## (100) In2AlN3 surface (Cmc2_1), 5.1-Å-thick slab
LDA results
ionization potential: 4.95 eV

## Hf2Ti2N4BrCl3 (Pm)
LDA results
remark: doubtful: it includes the strain energy of another functional's geometry
energy of mixing from HfTiN2Cl2 and HfTiN2Br2 in the P21/m structure: 6.264 meV/atom